formula & space group & system & functional & remark & formation energy above that of the most favorable Fe site, at the Al-rich extreme where the formation energy of a native defect falls to zero [eV] & formation energy above that of the most favorable Fe site, at the Sc-rich extreme where the formation energy of a native defect falls to zero [eV] & formation energy above that of the most favorable Fe site, for chemical potentials at the middle of their allowed range [eV] \\
\hline
ScAl$_3$ & No. 221 & Fe on the Sc site & r2SCAN meta-GGA & not checked against measurements & 0.00 & 2.82 & 1.09 \\